Calculated properties

| compound | space group | functional | remark | energy of formation [eV per atom] |
|---|---|---|---|---|
| InAl4PAs4 | Cm | optPBE-vdW | doubtful: it includes the strain energy of another functional's geometry | -0.50 |
| K2CdSnS4 | I-42m | DFT (PBEsol) | - | -0.88 |
| half-Heusler CoNbSb | F-43m | MS1 | - | -0.27 |
| As3CuHf2 | P-4m2, #115 | DFT (PBEsol) | - | -0.69 |
| AlGa3NP3 | Amm2, #38 | PET-OMAD-S (machine-learned potential) | - | -0.40 |
| In4N2PSb | Pm, #6 | DFT-LDA | - | -0.02 |
| AgGaPt2 | I4/mmm, #139 | HSE06 hybrid DFT | - | -0.44 |
| C4Si2TiV | Pm, #6 | DFT-LDA | - | 0.02 |